Task: estimate the r2SCAN meta-GGA result for cubic dysprosium oxide (Ia-3) (remark: 4f levels left out).
Answer: calculated electronic band gap 4.52 eV
In the lab, it shows a band gap of 4.9 eV.